Within r2SCAN, tetragonal CaRhIrSn<sub>2</sub>(100) in P4/nmm, No. 129 (4.4 Å thick film) is found to have a mean NN distance of 2.703 Å, a distance between the top and bottom atomic planes of the slab of 3.457 Å and a closest atom–atom distance of 2.613 Å.